| compound | symmetry | case | method | remark | result |
|---|---|---|---|---|---|
| Al-terminated CsCl-type NiAl(100) with a flat, clean surface | - | 131 Å² surface cell | r2SCAN meta-GGA | not checked against measurements | k∥-conserving fraction of electron reflection 1; interband share of electron reflection 0.00 |
| HfO$_{2}$ (Pca2₁) | - | (111) film at -2% biaxial strain, lowest unconstrained path found for polarization reversal in 32 formula units | DFT-LDA | not checked against measurements | energy barrier to polarisation reversal, ΔE$_{b}$ 29.1 meV per formula unit |
| InGaZnO$_{4}$ in the amorphous state | - | O atom (bonded to 3 Ga; 2.98 Å from the defect) at interstitial H (charge -1; as a hydroxyl; nearest metals Ga at 2.4 Å, Ga at 2.5 Å, Zn at 2.8 Å, Ga at 2.9 Å and Ga at 3.1 Å) | r2SCAN meta-GGA | not checked against measurements; a learned potential made the glass; metals trap two of the electrons, and in HSE06 such forms are almost never as stable as charge +1; without the cell's charged background, about 0.2 eV higher per unit of positive charge; with the core hole its sign may differ | O 1s binding energy shift without final-state effects, relative to the O average in the defect-free film 0.22 eV; initial-state ΔBE(O 1s) vs. the same atom without the defect 0.09 eV |
| isolated neutral Tl–Tl atom pair | - | lowest electronic state found, relative to the separate atoms | scalar-relativistic PBE0 | not checked against measurements; lacks spin-orbit coupling, which matters here | interaction energy ΔE$_{int}$ at 2 Å 5.109 eV; interaction energy ΔE$_{int}$ at 2.2 Å 1.458 eV; interaction energy ΔE$_{int}$ at 2.4 Å -0.118 eV; interaction energy ΔE$_{int}$ at 2.6 Å -0.742 eV |
| bare ruthenium(0001) | - | reaction Ru(tmm)(CO)3 → C7H5O3Ru* + H* (by C-H scission; Ru(tmm)(CO)3 = tricarbonyl(trimethylenemethane)ruthenium) at a full inhibitor layer of thiophene (bound by thiophene → C4H4S*; 2.5 per nm²), 1.57 nm² cell, gas at 10 Pa | transition-state theory on rev-vdW-DF2//r2SCAN+rVV10 | not checked against measurements; with estimated vibrations | log10 of the forward rate constant from the adsorbed state (s⁻¹) at 250 °C 2.3 |
| Si (silicon) | Fd$\bar{3}$m, #227 | in tension along [100], other stresses relaxed | DFT (PBEsol) | not checked against measurements | critical engineering strain ε$_{c}$ at peak tensile stress 25 % |
| subsurface interstitial S under the Ni/Si-terminated NiSi(111) surface | - | axes b < a < c, 1.3 S atoms/nm², most stable site up to 2.15 Å deep | r2SCAN+rVV10 on rescaled rev-vdW-DF2 geometries | the same calculation in rev-vdW-DF2 missed its lab check on pure metals; a whole plane shifted sideways, so it may depend on the slab's size; metastable, as a structure with a displaced host atom lies over 1 eV lower | energy of absorption of sulfur with respect to gaseous H$_{2}$S minus H$_{2}$ (negative when exothermic) 3.26 eV; ΔE vs. S(ads) 4.65 eV |
| TiN (100), bare | - | reaction MoCl5 → MoCl4* + Cl* at a full inhibitor layer of trichloro(propyl)silane (bound by Si(nPr)Cl3 → SiC3H7Cl2* + Cl*; 1.7 per nm²), less one molecule per cell,, 1.78 nm² cell, gas at 10 Pa | transition-state theory on rev-vdW-DF2//r2SCAN+rVV10 | not checked against measurements; an unconfirmed saddle; its electronic state is in doubt; with estimated vibrations | Arrhenius activation energy E$_{a}$ with the adsorbed state as initial state, T = 400 °C 0.98 eV; log10 of the forward rate constant from the adsorbed state (s⁻¹) at 400 °C 5.8; common logarithm of the rate coefficient for the reverse process (per second) at 400 °C 6.0; log10 of the forward turnover frequency in s⁻¹ at 400 °C, neglecting the reverse reaction 4.1 |
| Ir(111) slab with a NH$_{3}$ adsorbate layer | - | 1.03 nm² cell | harmonic free energies on rev-vdW-DF2 | rough, and ignores reactions | thermodynamic equilibrium coverage (T = 200 °C, p = 10 Pa NH$_{3}$) 1.0 per nm²; thermodynamic equilibrium coverage (T = 300 °C, p = 10 Pa NH$_{3}$) 0.0 per nm²; thermodynamic equilibrium coverage (T = 400 °C, p = 10 Pa NH$_{3}$) 0.0 per nm² |
| Sn interstitial in hydrogenated amorphous silicon carbonitride (a-SiCN:H, 39 at.% H) | - | charge +1, Fermi level at mid-gap, mean over cells' lowest sites | r2SCAN+rVV10 on r2SCAN geometries | not checked against measurements; the glass is a bond-switching model | E$_{sol}$ (ref. bulk Sn) 2.42 eV; solution energy relative to a free Sn atom -0.97 eV |
| gas-phase dissociative electron attachment e⁻ + Rh(MeCp)(C2H4)2 → Rh(C2H4)2⁻ + MeCp | - | - | r2SCAN-D4//ωB97X-D3(BJ) | not checked against measurements | thermochemical onset at 0 K 2.24 eV |
| B-niobium pentoxide | C2/c, #15 | Al interstitial, in the growth that favours it most, with chemical potentials relative to the elements of -3.64 eV for Al | r2SCAN with HSE06 band edges | a lower state may be missing; not checked against measurements | defect formation energy ΔH$_{D}$,q (q = +3, E$_{F}$ = E$_{V}$) -9.35 eV; defect formation energy with E$_{F}$ halfway between the VBM and CBM -3.26 eV |
| dissociation of adsorbed MoOI$_{4}$ into adsorbed MoI$_{4}$ and O on Mo(321) | - | - | harmonic transition-state theory on r2SCAN+rVV10//rev-vdW-DF2 | the same calculation in rev-vdW-DF2 missed its lab check on barriers; only an estimate, as no saddle converged; further bonds break past the saddle | log10(k$_{f}$/s⁻¹) at 200 °C 11.3; log10(k$_{f}$/s⁻¹) at 300 °C 11.5; log10(k$_{f}$/s⁻¹) at 400 °C 11.7; log10 of the reverse rate constant in s⁻¹ at 300 °C, per site at unit coverages 9.0; log10 of the reactive sticking coefficient at 300 °C 0.0 |
| α-cristobalite SiO$_{2}$(101) at a single-silanol coverage of 4.9 groups/nm² | - | etch step (*CH2)(*O)2SiF + HCl(g) → (*CH2)(*O)SiClF + *OH (HCl breaking the Si-O back bond; CH2 in place of one of the site's O neighbours), 1.63 nm² cell | r2SCAN+rVV10 | charges from the smooth valence density | q$_{Bader}$(TS) summed over the atoms from the gas -0.05 e; q$_{Bader}$ summed over the atoms from the gas (adsorbed product state) -0.10 e |
| organosilica glass (SiCOH) with Si:CH3 = 3:1 (model composition Si$_{30}$C$_{10}$O$_{55}$H$_{30}$) | - | reaction Si-CH3 + HCl → Si-Cl + CH4 of one molecule with one Si-CH3 bond, at one 1.83 Å bond picked as typical, with the attacked Si bonded to 3 O and 1 C, and the leaving C to 3 H and 1 Si at angles of 109°, 111° and 112° to the bond | r2SCAN+rVV10 | barely checked against measurements; the glass is a bond-switching model; probably about 0.2 eV too low, to judge by coupled cluster on molecules | transition state energy E$_{TS}$ (referenced to the free gas and pristine glass) 1.73 eV; E$_{a}$ (from the molecule's lowest state next to the bond) 1.97 eV |
| bare tungsten(110) | - | tetrakis(tert-butoxo)hafnium adsorbed on a full inhibitor layer of butanal (bound by butanal → C4H7O* + ½ H2; 4.0 per nm²), less one molecule per cell,, 1.48 nm² cell, gas at 10 Pa | transition-state theory on r2SCAN+rVV10 | not checked against measurements; with estimated vibrations | log10 θ$_{mol}$,eq (fractional, non-reactive) at 250 °C -6.9 |